Within HSE06, O-site Cl (Cl_O) in GeO2 glass (site average at E_F = E_v, μ values from the Cl2 and O2 molecules) (remark: this method failed its lab check; a learned potential made the glass; the carrier often lies away from the defect) is found to have a formation energy (charge 0) of 3.07 eV and a formation energy (charge -1) of 6.81 eV.